{"compound": "HfZr2CrN4", "space_group": "R3m, rhombohedral", "system": "point defect Mo_Cr, substituted fraction x = 1/4", "method": "DFT-LDA", "near-Fermi-level density of states (DOS, window half-width ≈ 0.4 eV) [states/eV per atom]": 0.346, "near-EF spin polarization [%]": 0.54, "net spin magnetization integrated over the cell [Bohr magnetons]": 7.212, "largest atomic spin magnetic moment [Bohr magnetons]": 2.152}
{"compound": "NbMoN2", "space_group": "Pmm2", "system": "neutral Nb-on-Mo antisite, 32-atom cell", "method": "DFT (PBE)", "near-Fermi-level density of states (DOS, window half-width ≈ 0.4 eV) [states/eV per atom]": 0.376}
{"compound": "Fe7Co4Ni3", "space_group": "P4/mmm, tetragonal", "system": "point defect Mn_Fe (site 1 of 4), x_Mn = 14.3%", "method": "DFT (PBE)", "near-Fermi-level density of states (DOS, window half-width ≈ 0.4 eV) [states/eV per atom]": 0.942, "near-EF spin polarization [%]": -56.99, "net spin magnetization integrated over the cell [Bohr magnetons]": 29.25, "largest atomic spin magnetic moment [Bohr magnetons]": 3.228}
{"compound": "NbWMoC3", "space_group": "P3m1, trigonal", "system": "point defect N_C (next to 3 Mo and 3 Nb), substituted fraction x = 1/12", "method": "rev-vdW-DF2", "near-Fermi-level density of states (DOS, window half-width ≈ 0.4 eV) [states/eV per atom]": 0.325}
{"compound": "Li2Sn5", "space_group": "P4/mbm", "method": "PBE+D3(BJ)", "remark": "doubtful", "near-Fermi-level density of states (DOS, window half-width ≈ 0.4 eV) [states/eV per atom]": 0.346}
{"compound": "ordered TiGe0.5Si1.5", "space_group": "C2, monoclinic", "system": "point defect As_Si (next to 5 Si and 5 Ti), x_As = 16.7%", "method": "DFT (PBE)", "near-Fermi-level density of states (DOS, window half-width ≈ 0.4 eV) [states/eV per atom]": 0.331}
{"compound": "LuTiB4", "space_group": "Immm, orthorhombic", "method": "TPSS", "near-Fermi-level density of states (DOS, window half-width ≈ 0.4 eV) [states/eV per atom]": 0.224}
{"compound": "FeB-type TiSi", "space_group": "Pnma", "system": "neutral C interstitial, 32-atom cell", "method": "LAK", "near-Fermi-level density of states (DOS, window half-width ≈ 0.4 eV) [states/eV per atom]": 0.397}
{"compound": "ZrMoS4", "space_group": "P-6m2, hexagonal", "system": "point defect P_S (next to 3 Zr), -1.6% biaxial strain in the (0001) plane, 1/16 doping", "method": "DFT-LDA", "near-Fermi-level density of states (DOS, window half-width ≈ 0.4 eV) [states/eV per atom]": 0.281}
{"compound": "Al2Ni", "space_group": "P-3m1", "system": "neutral H interstitial, 27-atom cell", "method": "r2SCAN meta-GGA", "near-Fermi-level density of states (DOS, window half-width ≈ 0.4 eV) [states/eV per atom]": 0.376}
{"compound": "Ti2CN", "space_group": "P-3m1", "method": "DFT (PBEsol)", "near-Fermi-level density of states (DOS, window half-width ≈ 0.4 eV) [states/eV per atom]": 0.418}
{"compound": "Si6CGe5", "space_group": "P3m1", "method": "optB86b-vdW", "near-Fermi-level density of states (DOS, window half-width ≈ 0.4 eV) [states/eV per atom]": 0.083}
{"compound": "GaVTe4", "space_group": "P2/m, monoclinic", "system": "neutral point defect Ga_Te (next to 1 Ga and 2 V), 24-atom supercell", "method": "optB88-vdW", "near-Fermi-level density of states (DOS, window half-width ≈ 0.4 eV) [states/eV per atom]": 0.567, "near-EF spin polarization [%]": -0.44, "net spin magnetization integrated over the cell [Bohr magnetons]": 1.079, "largest atomic spin magnetic moment [Bohr magnetons]": 1.691}
{"compound": "IrPtNi2Si4", "space_group": "Pm", "method": "DFT (PBEsol)", "near-Fermi-level density of states (DOS, window half-width ≈ 0.4 eV) [states/eV per atom]": 0.262}
{"compound": "ζ-Fe2N-type W2C", "method": "DFT (PBE)", "near-Fermi-level density of states (DOS, window half-width ≈ 0.4 eV) [states/eV per atom]": 0.481}
{"compound": "MoVSeTe3", "space_group": "P3m1, trigonal", "system": "neutral point defect Mo_Te (site 3 of 3), 24-atom supercell", "method": "DFT-LDA", "near-Fermi-level density of states (DOS, window half-width ≈ 0.4 eV) [states/eV per atom]": 0.616, "near-EF spin polarization [%]": -9.87, "largest atomic spin magnetic moment [Bohr magnetons]": 0.986}